When a substitutional scandium impurity at the titanium site in TiSi (titanium silicide) [Cmmm] (1 in 16) is calculated with PBE (remark: doubtful: it includes the strain energy of another functional's geometry), the substitution energy is 0.25 eV.
When a substitutional tungsten impurity at the zirconium site in B33 ZrNi (1 in 12) is calculated with PBE, the substitution energy is 1.73 eV.
When C substituting for N (site 2 of 4) in HfZr5N6 [P2/m] (1 in 12) is calculated with PBEsol, the substitution energy is 1.67 eV.
When a substitutional selenium impurity at the phosphorus site (site 2 of 2) in Al4P3As [P-4m2] (under +1.5% of biaxial strain in the (001) plane, 1 in 12) is calculated with TPSS (remark: doubtful: it includes the strain energy of another functional's geometry), the substitution energy is 0.53 eV.
When a substitutional arsenic impurity at the germanium site (site 3 of 4) in Si2CGe [Cm] (1 in 8) is calculated with r2SCAN (remark: doubtful: it includes the strain energy of another functional's geometry), the substitution energy is 0.33 eV.
We ran SevenNet-0 (machine-learned potential) on a substitutional nitrogen impurity at the oxygen site (next to 2 Hf and 1 Sn) in HfSnO4 (hafnium tin oxide) [Cmmm] (1 in 16) and found that its substitution energy is 4.72 eV.
When Te substituting for Br in rock-salt LiBr [Fm-3m] (1 in 16) is calculated with PBE (remark: doubtful: it includes the strain energy of another functional's geometry), the substitution energy is 3.30 eV.
We ran r2SCAN on a substitutional nickel impurity at the titanium site in cubic SrTiO3 (1 in 7) and found that its substitution energy is 8.21 eV.
We ran r2SCAN on a substitutional mercury impurity at the silicon site in Heusler Co2MnSi (1 in 8) (remark: doubtful: it includes the strain energy of another functional's geometry) and found that its substitution energy is 3.83 eV.
When Ru substituting for Fe in FePd [R-3m] (1 in 16) is calculated with PBE, the substitution energy is 0.61 eV.
When a substitutional cadmium impurity at the gallium site in Al2InGa3Sb6 (aluminum indium gallium antimonide) [P31m] (1 in 9) is calculated with PBEsol (remark: doubtful), the substitution energy is 0.47 eV.
When a substitutional phosphorus impurity at the silicon site in Ge2SiC [P3m1] (1 in 9) is calculated with PBEsol, the substitution energy is 0.10 eV.
When B substituting for C (site 3 of 5) in TaSi4C5 [P3m1] (1 in 20) is calculated with PET-OMAD-S (machine-learned potential), the substitution energy is 1.12 eV.
We ran PET-OMat-S (machine-learned potential) on Ba substituting for K in KCuH3 [I4/mcm] (1 in 8) and found that its substitution energy is -1.43 eV.
When In substituting for Sc in Sc2AgGeN4 [P-6m2] (1 in 8) is calculated with PET-MAD-S 1.6 (machine-learned potential), the substitution energy is 4.37 eV.
We ran AM05 on a substitutional oxygen impurity at the carbon site (site 1 of 2) in HfTa2C3 (hafnium tantalum carbide) [C2/m] (1 in 15) (remark: doubtful: it includes the strain energy of another functional's geometry) and found that its substitution energy is -2.77 eV.
When a substitutional magnesium impurity at the aluminum site (next to 2 As and 2 P) in Al2InGaP3As [Cm] (1 in 12) is calculated with LDA (remark: doubtful: it includes the strain energy of another functional's geometry), the substitution energy is 1.19 eV.
We ran LDA on a substitutional arsenic impurity at the tellurium site (next to 3 Ge and 3 Sn) in Sn2GeSeTe2 [P3m1] (1 in 8) (remark: doubtful: it includes the strain energy of another functional's geometry) and found that its substitution energy is 0.54 eV.
When a substitutional bismuth impurity at the tin site (site 2 of 2) in MoReSn2S8 (molybdenum rhenium tin sulfide) [Pmm2] (1 in 4) is calculated with LDA (remark: doubtful: it includes the strain energy of another functional's geometry), the substitution energy is 0.69 eV.
When a substitutional iron impurity at the chromium site in WCr2P3 (tungsten chromium phosphide) [P-6m2] (1 in 8) is calculated with rVV10 (remark: doubtful: it includes the strain energy of another functional's geometry), the substitution energy is 0.41 eV.
We ran PET-OMat-S (machine-learned potential) on a substitutional arsenic impurity at the sulfur site in Cd2SSe [P3m1] (1 in 9) and found that its substitution energy is 1.67 eV.
We ran PBE+D3(BJ) on a substitutional iodine impurity at the sulfur site (next to 3 Mo) in W3MoS2Se6 [P3m1] (1 in 6) and found that its substitution energy is 1.74 eV.
We ran revPBE+D3(BJ) on Cu substituting for Au (2-fold site) in Au2P3 [C2/m] (1 in 12) (remark: doubtful: it includes the strain energy of another functional's geometry) and found that its substitution energy is 0.25 eV.
We ran PBEsol on a substitutional iridium impurity at the platinum site (next to 1 Al, 3 P and 4 Ti) in Ti2Pt2AlP (titanium platinum aluminum phosphide) [R3m] (1 in 8) and found that its substitution energy is 0.35 eV.